1. BaPbHf2(BO3)4 (space group R-3c): r2SCAN volume 13 Å³ per atom
2. La3Rh9SiB5 (space group P-6m2): r2SCAN volume 14 Å³ per atom
3. Mg5OS4 (space group R-3m): r2SCAN+rVV10 volume 16 Å³ per atom
4. La2MgSi2S2 (space group R-3m): PBEsol volume 21 Å³ per atom